Simulation summary

Q: What does PBEsol give for Nb2Ti3Mo4 (P-3m1)?
A: The bulk modulus is 190 GPa.

Q: What does PBEsol give for AgCd2InSe4 (I-42m)?
A: The bulk modulus is 53 GPa.

Q: What does PBEsol give for MgAu5Zn2 (I4/mmm, #139)?
A: The bulk modulus is 140 GPa.

Task: estimate the PET-OMat-S (machine-learned potential) result for LaIrGe2 (Cmcm).
Answer: bulk modulus 98 GPa

Task: estimate the r2SCAN result for V3Mo5 (Im-3m).
Answer: bulk modulus 248 GPa

Q: What does MACE-MPA-0 (machine-learned potential) give for VPd6Au2 (C2/m, #12)?
A: The bulk modulus is 153 GPa.

Q: What does LDA give for PbSnGePAs (P1)?
A: The bulk modulus is 51 GPa.

Task: estimate the PET-OMat-S (machine-learned potential) result for Fe5Co2Ni (R3m, #160).
Answer: bulk modulus 173 GPa

Task: estimate the r2SCAN result for Ba2SnOS3 (Immm).
Answer: bulk modulus 63 GPa

Q: What does PET-OMat-S (machine-learned potential) give for Sc2Ir4SnGe (P4/nmm, #129)?
A: The bulk modulus is 184 GPa.

Q: What does PBEsol give for TaPt6Ge (P4/mmm, #123)?
A: The bulk modulus is 250 GPa.

Task: estimate the MACE-MPA-0 (machine-learned potential) result for BaSr2O3 (C2/m, #12).
Answer: bulk modulus 78 GPa